According to DFT (PBEsol), ordered Sn₁.₂₅Si₀.₇₅GeC [Cm] has a formation energy of 0.4 eV/atom.
At the BLYP+D3(BJ) level, RbZnAuTe₂ (rubidium zinc gold telluride) [Cmme] (remark: doubtful: it includes the strain energy of another functional's geometry) shows a formation energy of -0.4 eV/atom.
At the r2SCAN meta-GGA level, Rb₄GaI₅ (rubidium gallium iodide) [I4] shows a formation energy of -1.5 eV/atom.
At the DFT (PBEsol) level, Sr₂FeAuO₆ (strontium iron gold oxide) [R3̄] (remark: not the ground state; doubtful) shows a formation energy of -1.6 eV/atom.